DFT results

We ran HSE06 on interstitial Cu in monoclinic HfO2 (P21/c) (charge +2, spin 1/2, about Ci symmetry, nucleus: Hf with 7 O at 2.04 to 2.20 Å, 2.96 Å from the atom with the most spin, mean of 2 alike) (remark: hardly checked against measurements for such a metal; the isotropic part lacks core polarization) and found that its isotropic ¹⁷⁷Hf hyperfine coupling a is -3.71 MHz and its axial ¹⁷⁷Hf hyperfine coupling b (A∥ = a + 2b) is 0.14 MHz.